compound & symmetry & method & mean phonon frequency (Pr) [cm-1] & mean phonon frequency (Cu) [cm-1] & mean phonon frequency (In) [cm-1] \\
\hline
PrCuIn & P-62m & r²SCAN & 95 & 118 & 105 \\